Computed values

* As$_4$Se$_5$S, ultrathin sheet: PBEsol (remark: doubtful: it includes the strain energy of another functional's geometry) alloy formation energy referenced to the corresponding As$_2$S$_3$ and As$_2$Se$_3$ sheets 7.657 meV atom⁻¹
* sphalerite-type CdSe(110) surface, 4.4 Å thick layer: PBE specific surface energy 0.22 J/m²
* Sb₂SSeTe (R3m), ultrathin sheet, 1 layer: r2SCAN+D3(BJ) (remark: doubtful) electron affinity 4.87 eV
* Na$_3$AsSe$_3$ (P2$_1$3, No. 198), I$_{Se}$, substituted fraction x = 1/12: PBE total magnetic moment per cell 1 Bohr magnetons, largest atomic spin magnetic moment 0.669 Bohr magnetons